DFT results

crystal & symmetry & system & method & remark & result \\
\hline
Ti3Si5Ge & C2, No. 5 & - & HSE & - & computed E_g 0.00 eV \\
Y3PSb2 & I4/mmm & (100) surface, 10.5 Å film & r2SCAN+rVV10+SOC & - & vacuum work function 3.91 eV \\
Co2NiAg(110) surface & P4mm, No. 99 & 7.3 Å thick film & r²SCAN & doubtful: it includes the strain energy of another functional's geometry & surface energy 1.72 J m-2 \\
AgCuAu2Sn2(100) surface & Immm, No. 71 & 6.0 Å thick film & GGA-PBEsol & - & vacuum work function 4.52 eV \\
ordered In0.8Al0.2Sb & I-4m2, No. 119 & - & r²SCAN & - & cell parameter a 4.589 Å; unit-cell parameter c 32.26 Å \\
Hf2CoAl8 & Cmmm, No. 65 & Pb replacing Al (site 1 of 3), on 1 of 24 sublattice sites & HSE & - & substitutional energy 1.97 eV \\
Au3Ag2In & P-6m2 & neutral In vacancy, 24-atom cell & r²SCAN & - & average nearest-neighbor outward relaxation at the defect site -0.030 Å; maximum change in position of a host atom 0.062 Å \\
Mg5Sc3 & Cmmm, No. 65 & Lu replacing Sc (14-fold site), on 1 of 12 sublattice sites & HSE & - & density of states within about 0.4 eV of the Fermi energy 0.617 states/eV per atom \\